With MACE-MPA-0 (machine-learned potential), we obtain for Nb8Mn (I4/mmm) a ΔEf of -0.03 eV/atom.
With DFT (PBEsol), we obtain for KAuSe2O8 (P-1, triclinic) a K0 of 11 GPa.